{"compound": "gallium(III) phosphide (001)", "space_group": "P4₂/mnm, no. 136", "system": "7.7-Å-thick slab", "experimental value": "GaP (F-43m): ionisation energy = 6.01 eV", "method": "r²SCAN", "ionization potential [eV]": 5.75}
{"compound": "Fe3Pt2Pd", "space_group": "P4/mmm", "system": "(110) surface, 7.6 Å film", "method": "PBEsol+SOC", "magnetic moment [μB per atom]": 1.66}
{"compound": "GaIn₃S₃Se₃", "space_group": "R3, no. 146", "system": "neutral vacancy on the S sublattice, relative to the pure elements, supercell of 40 atoms", "method": "r2SCAN+D4", "formation energy [eV]": 2.33}
{"compound": "Ga₂SrZn (001)", "space_group": "Cmcm, no. 63", "system": "13.4-Å-thick slab", "method": "MACE-MPA-0 (machine-learned potential)", "specific surface energy [J/m²]": 0.32}
{"compound": "CdCu₂GeS₃Te", "space_group": "Cm, no. 8", "system": "Mn incorporated on the Cu sublattice, substituted fraction x = 1/8", "method": "HSE", "remark": "doubtful: the moment doesn't fit the electron count, so bands are partly filled on this k-mesh", "calculated maximum gap around the Fermi energy [eV]": 0.960, "calculated HOMO-LUMO energy gap ΔEHL [eV]": 0.000, "net μ_spin per cell [μB]": 4.75, "largest single-site spin moment (m_max) [μB]": 4.370}
{"compound": "V3B2", "space_group": "P4/mbm", "experimental value": "formation enthalpy = -72.6 kcal/mol, or -0.63 eV/atom (298 K)", "method": "HSE", "remark": "doubtful: it includes the strain energy of another functional's geometry", "formation enthalpy [eV atom⁻¹]": -0.89}
{"compound": "InAlSe2", "space_group": "Cc", "method": "r²SCAN", "remark": "doubtful: it includes the strain energy of another functional's geometry", "formation enthalpy [eV atom⁻¹]": -0.75}
{"compound": "Al₃Ga₂Zr (001)", "space_group": "C2/c, no. 15", "system": "3.9-Å-thick slab", "method": "r²SCAN", "DOS within ~0.2 eV of EF [states/eV per atom]": 0.404}
{"compound": "HfNb₂Se₆Te₂Zr", "space_group": "Pm, no. 6", "method": "LDA", "remark": "doubtful: it includes the strain energy of another functional's geometry", "formation enthalpy [eV atom⁻¹]": -0.97}
{"compound": "HfMoSi", "space_group": "P-62m", "method": "MACE-MPA-0 (machine-learned potential)", "formation enthalpy [eV atom⁻¹]": -0.74}
{"compound": "LaThPt4Si4", "space_group": "C2/m", "system": "As substituting for Si (site 2 of 2), 1 in 12", "method": "HSE", "remark": "doubtful: it includes the strain energy of another functional's geometry", "substitutional energy [eV]": -0.39}
{"compound": "KScSe2", "space_group": "R3m", "system": "(11-20) surface, 5.9 Å film", "method": "optB88-vdW", "calculated band-gap energy [eV]": 1.27}
{"compound": "Co₅Rh₂", "space_group": "R3̄m, no. 166", "method": "SevenNet-l3i5 (machine-learned potential)", "wavenumber of the lowest-lying optical phonon at the Brillouin zone centre (negative if imaginary) [cm⁻¹]": 58.62}
{"compound": "TaRh3", "space_group": "P63/mmc", "system": "(0001) surface, 11.0 Å film", "method": "GGA-PBEsol", "work function φ [eV]": 5.02}
{"compound": "Ga₂RhRu", "space_group": "P4/mmm, no. 123", "system": "Au incorporated on the Rh sublattice, substituted fraction x = 1/8", "method": "BEEF-vdW", "remark": "doubtful: it includes the strain energy of another functional's geometry", "substitutional energy [eV]": 1.26}
{"compound": "Co₈V₅", "space_group": "R3̄m, no. 166", "method": "MEAM (force field)", "wavenumber of the lowest-lying optical phonon at the Brillouin zone centre (negative if imaginary) [cm⁻¹]": 107.0}
{"compound": "BiNiSn", "space_group": "R3̄m, no. 166", "method": "BEEF-vdW", "DOS within ~0.2 eV of EF [states/eV per atom]": 0.366}
{"compound": "Ga₂SeTe₄", "space_group": "C2/m, no. 12", "method": "PET-OMAD-S+D3(BJ) (machine-learned potential)", "formation enthalpy [eV atom⁻¹]": -0.17}
{"compound": "HfNiSi₂", "space_group": "P4/nmm, no. 129", "method": "r2SCAN+rVV10", "DOS within ~0.4 eV of EF [states/eV per atom]": 0.571}
{"compound": "Mg2V2O7", "space_group": "C2/m", "system": "(110) surface, 15.1 Å film", "method": "r2SCAN+D3(BJ)", "specific surface energy [J/m²]": 0.84}
{"compound": "La₄Mg₅Y (110)", "space_group": "P4/mmm, no. 123", "system": "11.0-Å-thick slab", "method": "vdW-DF2", "work function φ [eV]": 3.41}
{"compound": "Ag₅Cu₂ (112̄0)", "space_group": "R3̄m, no. 166", "system": "7.0-Å-thick slab", "method": "BEEF-vdW", "remark": "doubtful: it includes the strain energy of another functional's geometry", "specific surface energy [J/m²]": 0.88}
{"compound": "As₄CaHfY₂", "space_group": "P2/m, no. 10", "system": "Sc incorporated on the Hf sublattice, substituted fraction x = 1/4", "method": "vdW-DF2", "remark": "doubtful: it includes the strain energy of another functional's geometry", "substitutional energy [eV]": -0.67}
{"compound": "Sc3TiN4", "space_group": "Cmmm", "system": "O substituting for N (next to 5 Sc and 1 Ti), 1 in 16", "method": "GGA-PBEsol", "DOS within ~0.4 eV of EF [states/eV per atom]": 0.211}
{"compound": "beta-germanium(IV) nitride", "system": "Be incorporated on the Ge sublattice, substituted fraction x = 1/18", "method": "r²SCAN", "remark": "doubtful: two programs disagree under PBEsol", "net μ_spin per cell [μB]": 2}
{"compound": "Sr2GdO4", "space_group": "Pbam", "system": "(010) surface, 10.0 Å film", "method": "r²SCAN", "magnetic moment [μB per atom]": 0.86}
{"compound": "AlCd₂In₃O₈", "space_group": "R3̄m, no. 166", "system": "Sn incorporated on the In sublattice, substituted fraction x = 1/6", "method": "r²SCAN", "substitutional energy [eV]": 0.65}
{"compound": "Pt2Se3Te", "space_group": "P3m1", "system": "neutral Te-on-Pt antisite (site 4 of 4), 36-atom cell, from the pure elements", "method": "HSE06+D3(BJ)", "remark": "doubtful: it includes the strain energy of another functional's geometry", "formation energy [eV]": 1.60}
{"compound": "N₅Sc₄Y", "space_group": "I4/m, no. 87", "method": "PET-MAD-S 1.6+D3(BJ) (machine-learned potential)", "elastic stiffness constant C44 [GPa]": 156.3, "Poisson's ratio (Voigt–Reuss–Hill average)": 0.170, "polycrystalline longitudinal sound velocity [km/s]": 9.125, "isotropic aggregate VS [km/s]": 5.755, "Debye temperature from elastic constants [K]": 827.4}
{"compound": "Ni₂Te₃V", "space_group": "P2₁/m, no. 11", "system": "two-dimensional crystal, 1 monolayer", "method": "LDA", "remark": "doubtful: it includes the strain energy of another functional's geometry", "formation enthalpy [eV atom⁻¹]": -0.14}
{"compound": "SrRuPb2O6", "space_group": "P21/c", "system": "(001) surface, 8.3 Å film", "method": "PBEsol+DMFT", "highest long-lived on-site d-electron moment in the paramagnetic (PM) phase [μB]": 0.927, "largest instantaneous d-shell moment m_inst [μB]": 1.813, "quasiparticle mass enhancement factor m*/mb": 2.062}
{"compound": "Ta2BSe2", "space_group": "R-3m", "method": "r²SCAN", "remark": "doubtful: it includes the strain energy of another functional's geometry", "formation enthalpy [eV atom⁻¹]": -0.90}